Simulation summary

LDA predicts that tetragonal ordered Co2Si0.5Ge0.5 [P4/mmm] (remark: doubtful) has a degree of spin polarisation around E_F of -37.74 % and a largest on-site spin moment of 0.388 Bohr magnetons.